Computed values

| crystal | case | theory | ⟨d(C–Ru)⟩ for bonds to the surface [angstrom] | mean fragment charge (Bader) for the largest adsorbed piece of a molecule [e] | change in the cell's dipole moment from the uninhibited surface (positive if its positive end points outward) [e Å] |
|---|---|---|---|---|---|
| bare Ru(0001) | inhibitor layer of 1-hexene (bound by BuCHCH2 → C6H11* + ½ H2), 1.57 nm² cell, 0.6 molecules per nm² | r2SCAN+rVV10 | 2.14 | -0.49 | 0.55 |